DFT (r2SCAN) run on Li5PS (P4/mmm) (remark: without LO-TO splitting) finished: highest Γ-point phonon frequency = 489 cm-1
PET-OMat-S (machine-learned potential) run on HfPd2 (P6/mmm) (remark: without LO-TO splitting) finished: highest Γ-point phonon frequency = 220 cm-1
hybrid DFT (HSE06) run on ScRh3B2 (P6/mmm), +1.5% shear strain between [0001] and [1-100] (remark: without LO-TO splitting) finished: highest Γ-point phonon frequency = 643 cm-1
DFT (PBEsol) run on InAsO4 (I4_1/a) (remark: without LO-TO splitting) finished: highest Γ-point phonon frequency = 776 cm-1